* NiCu6 in #12, -1.5% uniaxial strain along [010]: PBEsol volume per atom 11.1 A^3/atom